compound & symmetry & case & method & remark & ⁶⁹Ga quadrupole coupling constant [MHz] \\
\hline
β-gallium sesquioxide & #12 & zinc–hydrogen complex (Zn$_{Ga}$–H$_{i}$), charge +1, spin 1/2, on the Ga site with 4 O at a mean 1.84 Å, about C1 symmetry, nucleus: Ga with 6 O at 1.92 to 2.06 Å, 2.04 Å from the atom with the most spin & PBEsol on HSE06 geometries & the sign means little, as η is near 1 & 10.5 \\